First-principles data

SnO, sheet, +0.5% biaxial strain in its plane / HSE / computed VBM–CBM gap: 3.23 eV
monoclinic BiSbTe3 in Cm / LDA (remark: doubtful: the gap is so narrow that the bands may be crossed or inverted) / computed VBM–CBM gap: 0.03 eV
hexagonal AlBN2 in P-62m / HSE06@PBE / computed VBM–CBM gap: 3.78 eV
cubic CdF2, at 3 GPa / HSE06@PBE / computed VBM–CBM gap: 5.17 eV [measured: CdF2 (Fm-3m) at ambient pressure: band gap = 8.0 eV (approximate value)]
tetragonal HfZrO4 in P-4m2, -1.6% uniaxial strain along [001] / HSE06@PBE / computed VBM–CBM gap: 6.14 eV
tetragonal Mg3F2Br4 in I4/mmm, -1.2% biaxial strain in the (001) plane / GLLB-SC / computed VBM–CBM gap: 6.83 eV
tetragonal Sn5S3Te2 in I4/mmm / HSEsol / computed VBM–CBM gap: 0.00 eV
tetragonal Pb2TiSnO6 in I4mm, +1.6% biaxial strain in the (001) plane / HSEsol / computed VBM–CBM gap: 3.44 eV
orthorhombic CdZn3Se3Te in Pmm2, +3.6% shear strain between [010] and [100] / GGA-PBE / computed VBM–CBM gap: 0.66 eV
WMo3S6Se2 in Pmm2, +3.6% shear strain between [100] and [001] / HSE06@PBE / computed VBM–CBM gap: 1.36 eV
zinc-blende AlSb / GW (G0W0 from PBE) / computed VBM–CBM gap: 1.73 eV [measured: band gap = 1.6 eV (zincblende, 0 K)]
antifluorite Li2Te / PBE0 / computed VBM–CBM gap: 4.09 eV
NiO2, isolated sheet, +1.5% biaxial strain in its plane / PW91 / computed VBM–CBM gap: 1.22 eV
tetragonal TiTaCo6 in P4/mmm, +3.38% shear strain between [110] and [001] / LDA / computed VBM–CBM gap: 0.00 eV
Nb2TiMoS8 in Cm / AM05 / computed VBM–CBM gap: 0.00 eV
monoclinic Sn3GeO8 in C2/m / GGA-PBE / computed VBM–CBM gap: 0.61 eV
Pt4SeS7, sheet / GGA-PBE / computed VBM–CBM gap: 1.62 eV
ZnSiN2 in Ima2 / LDA / computed VBM–CBM gap: 0.00 eV
ZrS2 in P-3m1 / HSE / computed VBM–CBM gap: 1.42 eV [measured: band gap = 1.7 eV]
half-Heusler ThNiSn / GGA-PBEsol / computed VBM–CBM gap: 0.20 eV
tetragonal RuPt2Ni in P4/mmm, -1.2% uniaxial strain along [110] / SCAN / computed VBM–CBM gap: 0.00 eV
WSTe in R3m, -0.5% biaxial strain in the (0001) plane / PBE+D3(BJ) / computed VBM–CBM gap: 0.53 eV
hexagonal TiZrN2 in P-6m2, +2% biaxial strain in the (10-10) plane / GGA-PBE / computed VBM–CBM gap: 0.00 eV
cubic perovskite RbTaO3 / HSE / computed VBM–CBM gap: 3.31 eV